DFT results

the gas-phase reaction SnH3I → SnH2 + HI; transition-state theory on r2SCAN-D4//PBE0-D3(BJ) (remark: not checked against measurements; the saddle lies below the separated products); log10 k∞ (s⁻¹) at 200 °C -4.0; log10 k∞ (s⁻¹) at 300 °C -0.5; log10 k∞ (s⁻¹) at 400 °C 1.6
ZrB2 in P6/mmm, Cu on B's site; r2SCAN; q_Bader(Cu) -0.83 e; Cu magnetic moment 0.0 μB; Ω_rel 9.0 Å3; shortest Cu-B interatomic distance 1.97 Å
ferroelectric Pca2_1 Hf0.5Zr0.5O2(111) film sandwiched between Ru(0001) electrodes under short-circuit conditions, 6 cation planes thick, ordered alloy, hcp Ru strained to fit the film, abrupt single-domain model, polarization counted from cubic fluorite, with 1/4 O added for each outermost cation at its top interface; r2SCAN+rVV10 (remark: not checked against measurements); ΔΦBn (mean of top and bottom interfaces, up minus down polarization) -0.07 eV; energy difference between the two polarisation directions (upward minus downward) -0.36 J/m²; top-electrode voltage at which both polarization states are equally stable (to first order) 0.52 V
β-Si3N4(0001) with a mixed termination of 6.0 NH2 nm⁻² and 6.0 NH nm⁻², etch step (*N)SiF3 + MeOH(g) → *NH + SiF3(OCH3)(g) (MeOH breaking the last Si-N back bond; once the site has reacted with 2 HF; the site also has a dative bond), cell area 1.50 nm²; transition-state theory on HSE06-D3(BJ)//r2SCAN+rVV10 with a CCSD(T) cluster correction (remark: r2SCAN+rVV10 missed its lab check on barriers; the reference surface relaxed to a lower form); log10(r/s⁻¹) for barrier crossing per vacant site from the gas at 1 Torr and 25 °C -8.3; log10(r/s⁻¹) for barrier crossing per vacant site from the gas at 1 Torr and 250 °C -4.4; log10(r/s⁻¹) for barrier crossing per vacant site from the gas at 1 Torr and 600 °C -2.2; log10 of the elementary-step rate constant in s⁻¹ from the adsorbed state at T = 25 °C -6.2; log10 of the elementary-step rate constant in s⁻¹ from the adsorbed state at T = 250 °C 1.1; log10 of the elementary-step rate constant in s⁻¹ from the adsorbed state at T = 600 °C 5.0
α-cristobalite SiO2(101) with a single-silanol density of 4.9 nm⁻², band of the antisymmetric deformation of SiH3 bonded to O (2 modes per cell) at the reacting site before the step O-SiH3* + H2O → O-SiH2(OH)* + H2 (earlier: SiH3(NiPr2) binds at O-H and loses NiPr2 as HNiPr2), 1.6 nm² surface cell; r2SCAN+rVV10 (remark: such values missed their lab check in r2SCAN+rVV10); harmonic vibrational frequency (intensity-weighted average) 963 cm⁻¹; harmonic wavenumber ν̃ of the deuterated analogue (D instead of H) 695 cm⁻¹
pristine Rh(111), O atom (in H2O; bonded to 2 H, and to Rh of the surface) of reacted H2O2 (split into O (on Rh) and H2O (on Rh)), surface coverage 1.01 nm⁻²; PBEsol ΔSCF on r2SCAN+rVV10 geometries (remark: other products may be lower); O 1s core-level binding energy relative to EF (calibrated against one experimental peak) 533.01 eV
bare Ru(0001), reaction Ru(C6H6)(chd) → C12H13Ru* + H* (by C-H scission; Ru(C6H6)(chd) = (benzene)(1,3-cyclohexadiene)ruthenium) at a full inhibitor layer of bis(dimethylamino)dimethylsilane (bound by SiMe2(NMe2)2 → SiC6H17N2* + ½ H2; 1.9 per nm²), 1.57 nm² cell; r2SCAN+rVV10 (remark: not checked against measurements; the inhibitors move aside, over an unknown barrier); adsorbed-product state energy with respect to the isolated reactants -0.66 eV
Si(100)-(2×1) with two H per dimer, one on each dimer atom, SnCl4 adsorbed, supercell area 1.18 nm², p_gas = 10 Pa; transition-state theory on r2SCAN+rVV10 (remark: not checked against measurements); log10(equilibrium coverage) of the molecularly adsorbed species at 250 °C, as a fraction of sites and with reactions neglected -9.3
Cu in Fm-3m, Mg migration by the vacancy mechanism, path: the lowest for long-range travel, on Cu's site, paired with a vacancy of Cu; RPBE (remark: the same calculation in PBEsol missed its lab check); lowest principal component of the activation elastic dipole tensor, transition state minus the orientation average of the ground state (positive if the crystal expands) -1.3 eV; second-largest eigenvalue of the migration dipole tensor P_sad − ⟨Pgs⟩, ground state averaged over its orientations, positive sign for dilation 0.4 eV; max. principal value of the migration dipole tensor, transition state minus orientational average of the ground state (> 0 for expansion) 5.2 eV
magnesium- and zirconium-codoped wurtzite AlN, with 25% and 25% of cation sites occupied, respectively, fully relaxed Al24Mg12Zr12N48 supercell, one special quasi-random structure; HSE06; static dielectric constant perpendicular to c at fixed strain 9.93; low-frequency dielectric constant for E ∥ c, clamped cell 16.05
HF* dissociation to F* and H* on γ-TiAl(110) with Al termination; harmonic transition-state theory on rev-vdW-DF2 (remark: this method missed its lab check on barriers); 200 °C forward rate constant, log10(k/s⁻¹) 10.6; 300 °C forward rate constant, log10(k/s⁻¹) 10.7; 400 °C forward rate constant, log10(k/s⁻¹) 10.8; log10 of the reverse rate constant in s⁻¹ at 300 °C, per site at unit coverages -3.4; log10 of the reactive sticking probability at 300 °C -0.8
180° domain wall on the (100) plane of Pca2_1 ZrO2, at -1% biaxial strain transverse to the polar axis, keeping the tetragonal pattern with the polar layers in register; PBEsol (remark: not checked against measurements); domain wall energy 203.9 mJ/m²; domain-wall migration barrier for a one-step shift of the whole wall, with O staying in its cation tetrahedron 66.6 mJ/m²; polarization change across the domain wall, O staying in its cation tetrahedron 115.4 μC/cm²
3C-SiC, silicon–carbon divacancy, 3C polytype, charge -1, spin 1/2, about Cs symmetry, nucleus: Si with 4 C at 1.88 to 1.89 Å, 4.62 Å from the atom with the most spin; HSE06 (remark: the isotropic part lacks core polarization); Fermi-contact hyperfine coupling a for silicon-29 -4.92 MHz; axial spin-dipolar term b of the ²⁹Si A-tensor (A∥ = a_iso + 2b) -0.91 MHz
Mo(110) (clean) vs. a-SiO2 (4.1 OH nm⁻²), initial uptake of tricarbonyl(cycloheptatriene)molybdenum after the inhibitor bis(dimethylamino)dimethylsilane (100 Pa; a full layer wherever it stays), 10 Pa precursor partial pressure; transition-state theory on optB88-vdW//r2SCAN+rVV10 (no better than guessing on published processes) (remark: r2SCAN+rVV10 missed its lab check on sticking probabilities; first steps on ideal surfaces, not a film's selectivity; one patch of a glass that a learned potential made; the slab has a lower form; this approach missed its lab check on selectivity; uptake on Mo(110) is rough; uptake on SiO2 is rough); log10 of the uptake rate ratio of Mo(110) to SiO2 at 150 °C 3.0; log10 of the uptake rate ratio of Mo(110) to SiO2 at 250 °C 2.0; log10 of the uptake rate ratio of Mo(110) to SiO2 at 350 °C 1.4
ZrBe2 in P6/mmm, No. 191, at the r2SCAN equilibrium geometry; PBEsol (remark: the lattice has imaginary phonons at 295 K in one or more functionals); ballistic conductance per unit area across the (0001) plane 0.940 ×10¹⁵ S/m²; ballistic conductance per unit area across the (10-10) plane 0.624 ×10¹⁵ S/m²; ballistic conductance per unit area across the (11-20) plane 0.647 ×10¹⁵ S/m²; ballistic conductance per unit area across the (10-11) plane 0.826 ×10¹⁵ S/m²
amorphous multicomponent oxide with In, Ga and Zn cations in a mole ratio of 1:4:1, In atom (bonded to 5 O; 2.69 Å from the defect) at an O vacancy holding two H (charge +2; as one H on metal and a hydroxyl; the missing O was bonded to 3 Ga; nearest metals Ga at 1.8 Å, Ga at 2.4 Å, Ga at 2.8 Å, Ga at 2.9 Å and Ga at 3.1 Å); HSE06 on r2SCAN geometries (remark: such values missed their lab check, which had only other elements; a learned potential made the glass); QCC C_Q for In-115 -250 MHz
7-layer stack of H-MoTe2 in AbA BcB CaC AbA BcB CaC AbA stacking, stacking sequence read from the bottom up, capital letters denote anions; rev-vdW-DF2 (remark: not checked against measurements); separation of the closest atomic planes of layers 1 and 2 (numbered bottom to top) 3.437 Å; separation of the closest atomic planes of layers 2 and 3 (numbered bottom to top) 3.440 Å; separation of the closest atomic planes of layers 3 and 4 (numbered bottom to top) 3.440 Å; separation of the closest atomic planes of layers 4 and 5 (numbered bottom to top) 3.440 Å; separation of the closest atomic planes of layers 5 and 6 (numbered bottom to top) 3.439 Å; separation of the closest atomic planes of layers 6 and 7 (numbered bottom to top) 3.437 Å
H_i defect in amorphous In-Ga-Zn oxide, cation ratio In:Ga:Zn = 4:1:1, EF at the CBM, referenced to ½H2; HSE06 (relaxed in HSE06) (remark: a learned potential made the glass; not checked against measurements; some of its traps are shallow in r2SCAN, and may ionise in a larger cell); std. dev. of formation energy over sites, q = -1 0.41 eV
gaseous FeF(CO)2, name: dicarbonylfluoroiron; binary-encounter-Bethe (BEB) theory on Hartree-Fock orbitals with an ωB97M-V threshold (remark: not checked against measurements; Hartree-Fock's electronic state may differ from DFT's; a ground state's spin is unsure); maximum total ionisation cross section by electron impact 8.70 Å²; electron energy at the peak of the ionisation cross section 108 eV
splitting of chemisorbed CH3NCH2 into adsorbed CH3NCH and a hydrogen adatom on Si-terminated NiSi2(111); rev-vdW-DF2 (remark: not checked against measurements); ΔE_rxn (species adsorbed separately) 0.32 eV
ruthenium at the Σ5 (210)[001] symmetric tilt grain boundary in bcc molybdenum, one solute per 0.89 nm² of boundary area; r2SCAN (remark: only its sign was checked against measurements; the fracture surfaces are metastable); free-surface minus interface segregation energy per solute atom (Rice-Wang, negative = embrittling), with the most stable site on either fracture surface -0.06 eV; change in work of separation per unit area (solute at its most stable site on either fracture surface) -0.01 J/m²
cubic InAs in F-43m, No. 216, Mg-for-In substitution, -1 charge state, excluding phonon scattering by free carriers; PBEsol (partly with r2SCAN force constants) + T-matrix and Boltzmann transport (remark: the same calculation in r2SCAN missed its lab check on dopants that give free carriers; the defect's scattering is probably a little low; the change in the bonds probably reaches beyond the atoms calculated; the host's gap nearly or wholly closes in this functional); concentration of defects at which the phonon thermal conductivity at 300 K falls by 10% 2.1e+19 cm⁻³; concentration of defects at which the phonon thermal conductivity at 300 K falls by 50% 3.6e+20 cm⁻³
TiSi2 in Fddd, No. 70, Sn-for-Si substitution, axes labelled so that c > b > a; RPBE + defect scattering theory (remark: not checked against measurements); direction-averaged residual resistivity per atomic percent in the dilute limit 2.07 μΩ cm per at.%
bixbyite In2O3, Ga-for-In substitution, charge state 0, at the In site with 6 O neighbors at 2.18 Å; r2SCAN; O Bader charge (mean of 5 atoms, 2.0 Å from defect centre) -1.29 e; Q_O (Bader, single atom at r = 2.1 Å from the defect centre) -1.29 e; In Bader charge (mean of 6 atoms, 3.3 Å from defect centre) 1.93 e; In Bader charge (mean of 3 atoms, 3.8 Å from defect centre) 1.93 e; O Bader charge (mean of 5 atoms, 4.1 Å from defect centre) -1.29 e; Q_In (Bader, single atom at r = 5.1 Å from the defect centre) 1.94 e